First-principles data

ordered TlSe0.25S0.75 (Fmm2) | rev-vdW-DF2 | mixing energy relative to TlSe and TlS in the I4/mcm structure: 3.750 meV atom⁻¹